Calculated properties

formula, space group, case, functional, remark, result
α-MoSi2, I4/mmm, "neutral C interstitial, 27-atom cell", GGA-PBEsol, -, density of states within about 0.4 eV of the Fermi level 0.179 states/eV per atom
δ-Al3Ni2, P-3m1, -, GGA-PBEsol, -, density of states within about 0.4 eV of the Fermi level 0.297 states/eV per atom
orthorhombic Fe2Ni, No. 71, -, GGA-PBEsol, -, density of states within about 0.4 eV of the Fermi level 1.011 states/eV per atom; spin polarisation near the Fermi level -35.97 %; largest spin moment on one atom 2.553 μB
tetragonal ordered Ba0.2Ca0.8, No. 87, -, GGA-PBEsol, "doubtful: the average over energy may be far from the value at the Fermi level itself, and can even change the other way", density of states within about 0.4 eV of the Fermi level 1.339 states/eV per atom
orthorhombic Co2Si, -, -, GGA-PBEsol, -, density of states within about 0.4 eV of the Fermi level 0.993 states/eV per atom; spin polarisation near the Fermi level -3.98 %; largest spin moment on one atom 0.299 μB
monoclinic CaSi2, No. 12, -, LDA, -, density of states within about 0.4 eV of the Fermi level 0.289 states/eV per atom
orthorhombic TiTaAl4, No. 38, "point defect Zr_Ti, 25% Zr-doped", GGA-PBE, -, density of states within about 0.4 eV of the Fermi level 0.428 states/eV per atom
orthorhombic Zr2CN, No. 47, +3% biaxial strain in the (100) plane ({110} of the parent cubic lattice), GGA-PBEsol, -, density of states within about 0.4 eV of the Fermi level 0.260 states/eV per atom